First-principles data

Crystal, Symmetry, Case, Functional, Remark, Result
YRu2Zn2C, P4/mmm, "neutral interstitial H atom, 24-atom cell, from the pure elements", DFT-LDA, doubtful: it includes the strain energy of another functional's geometry, formation energy -0.3 eV
ZrTiPd, P4/nmm, "Hf replacing Zr, 1 in 8", PET-MAD-S 1.6 (machine-learned potential), -, substitution energy 0.0 eV
AgLiMnAsTe4, I-4, -, AM05, doubtful: it includes the strain energy of another functional's geometry, energy of mixing from AgLi2AsTe4 and AgMn2AsTe4 in the I-42m structure -43.73 meV/atom
HP-LaPdSn(10-10) surface, -, 19.7 Å film, HSE, doubtful: it includes the strain energy of another functional's geometry, surface energy 1.1 J/m²
YMn2Si2, I4/mmm, "(100) surface, 5.8 Å film", HSE12, -, density of states within about 0.2 eV of the Fermi level 0.334 states/eV per atom; spin polarisation near the Fermi level 17.37 %; largest spin moment on one atom 3.784 μB
Ta7Ru6B8, P6/m, "C replacing B (6-fold site), 1 in 16", r²SCAN, -, lattice constant a 9.498 Å; lattice constant c 3.118 Å; mean distance from the doped site to its 6 nearest neighbours 2.181 Å; change in volume per atom -0.120 %
Co5NiS8, F-43m, "Cu replacing Ni, 1 in 4", HSE, "doubtful: the cells may be in different spin or electronic states, so their differences needn't come from the stated change", substitution energy -0.7 eV
Cd2Al8As7PS2, Pm, -, r²SCAN, -, onset of strong absorption (10 per μm) 3.277 eV; reflectance at 589 nm 26.01 %; refractive index at 589 nm 3.082; extinction coefficient at 589 nm 0.004; refractive index at 193 nm 1.628; extinction coefficient at 193 nm 2.536
InGaPSb, P3m1, "Ge replacing Ga, 11.1% Ge", HSE, -, computed widest gap near the Fermi level 0.535 eV; computed gap between filled and empty levels 0.000 eV
Fe4ZnGa, C2/m, -, GGA-PBEsol, -, longitudinal speed of sound in a polycrystal 5.632 km/s; transverse speed of sound in a polycrystal 2.783 km/s; elastic Debye temperature 409.6 K
WAl5, C2/c, "Ta replacing W, 1 in 6", r²SCAN, -, lattice constant a 8.506 Å; lattice constant b 4.911 Å; lattice constant c 9.205 Å; mean distance from the doped site to its 12 nearest neighbours 2.793 Å; change in volume per atom 0.763 %
HfZr4N(110) surface, P-1, 11.1 Å film, PET-OMAD-S (machine-learned potential), -, surface energy 1.8 J/m²
K4AgCl5(100) surface, I4, 19.1 Å film, GGA-PBEsol, doubtful: this method may have relaxed the cell to another structure than the given one, surface energy 0.2 J/m²
Au3Sb2(10-11) surface, P-3m1, 9.5 Å film, r²SCAN, doubtful: it includes the strain energy of another functional's geometry, surface energy 0.3 J/m²
BaYSe2H, P4/mmm, -, HSE, -, computed band gap 2.4 eV
Nb3VN4, P3m1, -, HSE, -, computed band gap 0.0 eV
V6IrGa, Pm-3, "neutral V-on-Ir antisite, 32-atom cell", r²SCAN, -, density of states within about 0.4 eV of the Fermi level 0.883 states/eV per atom
CrCo2Zn2, I4/mmm, "Ti replacing Cr, 1 in 5", BEEF-vdW, -, density of states within about 0.4 eV of the Fermi level 0.821 states/eV per atom
Ni2V2O7, C2/c, -, AM05, not the ground state, largest spin moment on one atom 1.505 μB
YRhPdIn, F-43m, "(110) surface, 4.7 Å film", HSE, -, density of states within about 0.2 eV of the Fermi level 0.408 states/eV per atom
HfTi5Ga6, Immm, "neutral Ga-site vacancy (next to 4 Ga, 2 Hf and 6 Ti), 36-atom cell, from the pure elements", HSE, doubtful: it includes the strain energy of another functional's geometry, formation energy 2.6 eV
Nb5V(110) surface, C2/m, 9.2 Å film, GGA-PBEsol, -, work function 3.7 eV
FePt2Au(11-20) surface, R-3m, 8.3 Å film, r²SCAN, -, mean distance to the nearest neighbour 2.592 Å; distance between the film's outermost nuclei 7.111 Å; shortest distance between two atoms 2.443 Å
Pd2AuCu2, -, "(001)-cut slab, about 9 Å thick ({110} on the underlying tetragonal axes), with Ni for the outermost Pd", HSEsol, doubtful, work function 4.4 eV